Calculated properties

Formula & Symmetry & System & Functional & Remark & CBM depth below vacuum [eV] \\
\hline
xenotime YPO$_4$ & - & (101)-oriented surface, Y termination above 2 O, from the bulk band edges & HSE06 & - & -1.5 \\
ordered In$_{0.5}$Al$_{0.5}$Cl$_2$ & #62 & (001)-oriented surface, 2 Cl termination above In, Al and Cl, from the bulk band edges & HSE06 & - & 2.2 \\
BaMnP$_2$O$_7$ & #14 & (010)-oriented surface, P termination above O, from the bulk band edges & HSE06 & - & 0.8 \\
Rb$_2$PtS$_2$ & #71 & (011)-oriented surface, Rb termination above S, from the bulk band edges & r²SCAN+rVV10 & - & 1.2 \\
AgC$_2$N$_3$ & #152 & (11$\bar{2}$0)-oriented surface, AgC$_2$N$_4$ (out of Ag$_3$C$_2$N$_4$) termination above 2 C, 2 N, Ag$_3$C$_2$N$_4$ and 2 C, from the bulk band edges & HSE06 & - & 3.0 \\
La$_2$SnS$_5$ & #55 & (100)-oriented surface, S termination above S and La, from the bulk band edges & r²SCAN & - & 5.6 \\
C$_2$H$_3$KS$_3$ & #14 & (001)-oriented surface, H termination above S, from the bulk band edges & r²SCAN+rVV10 & - & 2.8 \\
Sc$_2$ZrMoO$_8$ & #65 & (100)-oriented surface, O termination above O, from the bulk band edges & HSE06 & - & 5.2 \\
CaZn$_2$(PO$_4$)$_2$ & #2 & (001)-oriented surface, O termination above Zn, from the bulk band edges & r²SCAN & - & 3.6 \\
MnPdTeO$_6$ & #163 & (10$\bar{1}$2)-oriented surface, 2 O termination above 2 O and PdTe, from the bulk band edges & HSE06 & - & 5.1 \\
B3 MgTe & - & (210)-oriented surface, a half layer of Te termination above Mg, from the bulk band edges & HSE06 & - & 3.6 \\
CuNbO$_3$ & #14 & (100)-oriented surface, O termination above CuNbO, from the bulk band edges & r²SCAN & - & 4.5 \\
Ba$_2$Zn$_3$As$_2$O$_2$ & #139 & (103)-oriented surface, a half layer of ZnO termination above BaZn, from the bulk band edges & r²SCAN & - & 2.7 \\
Ca$_2$SiB$_2$O$_7$ & #113 & (201)-oriented surface, 2 O termination above O, from the bulk band edges & HSE06 & - & 0.0 \\
NaTbP$_2$S$_6$ & #2 & (011)-oriented surface, S termination above Na, from the bulk band edges & r²SCAN & 4f levels left out & 3.1 \\
Cu$_2$InBSe$_4$ & #82 & (102)-oriented surface, a half layer of Se termination above Cu$_2$InBSe$_2$, from the bulk band edges & r²SCAN & - & 4.1 \\
ordered Sr$_{0.5}$Ca$_{0.5}$F$_2$ & #166 & (01$\bar{1}$5)-oriented surface, F termination above Ca, from the bulk band edges & r²SCAN & - & 0.1 \\
BaCu(SeO$_3$)$_2$ & #15 & (201)-oriented surface, a half layer of Ba termination above SeO, from the bulk band edges & r²SCAN & - & 3.6 \\
MgScRhO$_4$ & #74 & (110)-oriented surface, a half layer of Mg termination above 2 O, from the bulk band edges & r²SCAN & - & 3.0 \\
tetragonal perovskite SrTaO$_2$N & - & (101)-oriented surface, a half layer of SrN termination above O, from the bulk band edges & r²SCAN & - & 3.7 \\
ordered Ga$_{0.75}$Al$_{0.25}$Sb & #215 & (110)-oriented surface, GaAlSb$_2$ termination above Ga$_2$Sb$_2$, from the bulk band edges & HSE06 & - & 3.8 \\
LiMg$_4$Os$_2$H$_{13}$ & #194 & (10$\bar{1}$0)-oriented surface, a half layer of Mg$_4$H$_6$ termination above 4 H, from the bulk band edges & HSE06 & - & 1.1 \\
ordered Ga$_{0.75}$Al$_{0.25}$P & #215 & (110)-oriented surface, Ga$_2$P$_2$ termination above GaAlP$_2$, from the bulk band edges & r²SCAN & - & 3.8 \\
HfS$_3$ & #11 & (101)-oriented surface, S termination above S and HfS, from the bulk band edges & HSE06 & - & 4.4 \\